DFT results

Within r2SCAN+rVV10, Na2LaPuSe4 (sodium lanthanum plutonium selenide) (space group P2/m) is found to have a field gradient Vzz (La) of 3.67 ×10²¹ V/m², a field gradient's asymmetry (La) of 0.17, a quadrupole coupling size (La) of 18.3 MHz and a highest NQR line (La) of 3.91 MHz.